DFT results

According to AM05, AgCd2InSe4 (silver cadmium indium selenide) in I-42m has a bulk modulus B of 54 GPa. According to GGA-PBEsol, Na3VSSe3 in R3m has a bulk modulus B of 8 GPa. At the r²SCAN+rVV10 level, Ag2MoTe4 in I-42m shows a bulk modulus B of 23 GPa. According to MACE-MPA-0 (machine-learned potential), HgAl2O4 (mercury aluminum oxide) in P-42m has a bulk modulus B of 99 GPa. According to PET-MAD-S 1.6+D3(BJ) (machine-learned potential), NaH2I in P21/m (remark: doubtful) has a bulk modulus B of 10 GPa. According to PET-OMAD-S (machine-learned potential), Sc2NbB6 (scandium niobium boride) in P6/mmm has a bulk modulus B of 202 GPa. When Se (P3121) is measured, the bulk modulus is 8.3 GPa (298 K). At the rev-vdW-DF2 level, Se in P21 shows a bulk modulus B of 15 GPa. According to LDA, LiO2Cl in Cmcm (remark: doubtful: it relaxed to a cell whose proportions differ from the given one's by over 8%) has a bulk modulus B of 45 GPa. According to r²SCAN+rVV10, ZnCoTe2 (zinc cobalt telluride) in P-4m2 has a bulk modulus B of 22 GPa. According to GGA-PBEsol, Sn3PtS7Te in R3m has a bulk modulus B of 41 GPa. According to GGA-PBEsol, HgGeTeO6 in P312 has a bulk modulus B of 126 GPa. In experiments on Pb (Fm-3m), the bulk modulus is 43 GPa (300 K). According to GGA-PBEsol, Pb in I4/mmm has a bulk modulus B of 48 GPa.